| Compound | Space group | System | Theory | Result |
|---|---|---|---|---|
| Al6Tl6Mg17 | C2 | point defect Vac_{Mg}^{×} (site 2 of 9), 29-atom cell | LDA | mean outward shift of the defect site's first shell of neighbours -0.046 Å; largest shift of a host atom 0.499 Å |
| ordered Ge0.8Si0.2 | R-3m | point defect P_{Si}, 1 in 14 | PET-OMAD-S (machine-learned potential) | substitution energy 0.33 eV |